First-principles data

SrSb2 (010) (space group P21/m), 10.8 Å thick / PBEsol / density of states within about 0.2 eV of the Fermi energy 0.680 states/eV per atom
ordered Hf0.5Ti0.5S2 (space group P-1) / HSE06+D3 / calculated band gap 1.1 eV
CuGeO3, neutral Ge vacancy in a sheet, 30-atom cell, from the pure elements / r²SCAN (remark: not the ground state) / E_f 8.4 eV
V3Si5Ge (space group C2) / r²SCAN / calculated band gap 0.0 eV
Ag7AuAl6 (space group Amm2) / r²SCAN / ΔEf -0.1 eV per atom
InNi2Np2 (100) (space group P4/mbm), 10.5 Å thick / HSEsol (remark: not the ground state) / density of states within about 0.2 eV of the Fermi energy 0.448 states/eV per atom / spin polarization near EF 8.11 % / largest on-site spin moment 3.675 μ_B
Ca2SrBa4 (space group R-3m) / PBEsol / ΔEf 0.0 eV per atom
CoPt4 (space group R-3m), (10-11) surface, 7.1 Å film / r²SCAN / specific surface energy 2.0 J m-2
BiMgSr2P (space group Cmc21) / LDA (remark: doubtful: it includes the strain energy of another functional's geometry) / enthalpy of mixing ΔH_mix from the Cmc21 end members Sr2MgBi2 and Sr2MgP2 6.801 meV/atom
CoAuF6 (space group P-1), 2D sheet, 3-layer / HSE12 / total magnetic moment per atom 0.4 μB/atom
ReZrS4, substitutional niobium impurity at the rhenium site in a sheet, 1 out of 6 / r²SCAN / length of lattice vector a 6.844 Å / b 11.97 Å / thickness d from the bottommost to the topmost atom 3.266 Å / average distance from the dopant site to its 7 nearest neighbors 2.580 Å / per-atom area change ΔA/A0 1.108 %
PtMo2W (space group Amm2), substitutional tantalum impurity at the molybdenum site (site 2 of 3), 1 out of 16 / r²SCAN / length of lattice vector a 3.999 Å / b 7.875 Å / lattice constant c 7.916 Å / average distance from the dopant site to its 12 nearest neighbors 2.837 Å / volumetric strain based on volume per atom 0.473 %